DFT results

compound & case & method & remark & result \\
\hline
hydroxylated ($\bar{1}$11) surface of monoclinic HfO$_{2}$ with terminal and bridging OH coverages of 2.3 and 2.3 nm⁻², respectively & reaction [C6H6N]* + HfCl4 → Cl* + [C6H6N]HfCl3 at a full inhibitor layer of aniline (bound by aniline + OH* → C6H6N* + H2O; 4.6 per nm²), surface cell area 1.31 nm² & r2SCAN+rVV10 & not checked against measurements & ΔE$_{rxn}$ (separated reactants → adsorbed products) -0.33 eV; reaction energy from the separated reactants to the separated products 0.38 eV \\
bare TiN(100) surface & reaction C4H3S* + H2 → thiophene + H* at a full inhibitor layer of thiophene (bound by thiophene → C4H3S* + ½ H2; 3.9 per nm²), surface cell area 1.78 nm² & r2SCAN+rVV10 & this method missed its lab check on layers' densities and losses; other bonds change too & reaction energy from the separated reactants to the separated products 0.75 eV; energy required to desorb the gaseous product 0.98 eV \\
methylated a-SiO$_{2}$ slab modeling SiOCH, bearing 2.8 Si-CH$_{3}$ groups and 1.4 OH groups per nm² & reaction O-H* + NiCp2 → O-Ni(C5H5)* + CpH (NiCp2 = bis(cyclopentadienyl)nickel), surface cell area 1.45 nm² & optB88-vdW//r2SCAN+rVV10 & not checked against measurements; its electronic state is in doubt; one patch of a glass that a learned potential made; the slab may have a lower form & ΔE$_{rxn}$ (separated reactants → adsorbed products) -0.50 eV; energy required to desorb the gaseous product 0.71 eV \\